Simulation summary

## α-Al2O3, aluminum-site niobium, charge state -1, 3 unpaired electrons
HSE06 (partly with r2SCAN force constants) + T-matrix results
remark: not checked against measurements; the defect's scattering is probably a little low; a charged defect's resonance can depend on the cell's size; leaves out scattering by the defect's spin or reorientation
lowest resonance frequency of phonon scattering from scattering phase shifts, sharp and broad resonances alike: 4.9 THz

## 3C-SiC in F-43m, silicon-site beryllium, -1 charge state with 1 unpaired e⁻
r2SCAN + T-matrix results
remark: not checked against measurements; the defect's scattering is probably a little low; a charged defect's resonance can depend on the cell's size; leaves out scattering by the defect's spin or reorientation
lowest resonance frequency of phonon scattering from scattering phase shifts, sharp and broad resonances alike: 12 THz